| Formula | Case | Theory | Remark | Activation barrier from the adsorbed reactant [eV] |
|---|---|---|---|---|
| CCHCH$_{2}$CCCHCHC(ads) → CCH$_{2}$CHC(ads) + CCHCHC(ads) on O-covered Rh(211), initial O coverage 5.6 atoms nm⁻² | 1.07 nm² cell | RPBE//rev-vdW-DF2 | the surface itself rearranges; the layer rearranges into a higher form than its reference, and a lower one may exist; the barrier may be too high, as the path starts above the reactants' lowest state; the saddle has no imaginary mode on a rigid slab; the search may have missed a lower arrangement of the layer | 1.48 |